First-principles data

formula & space group & system & theory & residual resistivity ρ$_0$ [micro-ohm cm] & residual resistivity per unit defect concentration [μΩ cm per % of sites] \\
\hline
copper & Fm$\bar{3}$m & silver atoms randomly occupying copper lattice sites, N$_{defects}$/N$_{sites}$ = 5.8/100, static ions, directional average & r2SCAN + Kubo-Greenwood on PBEsol geometries & 0.48 & 0.083 \\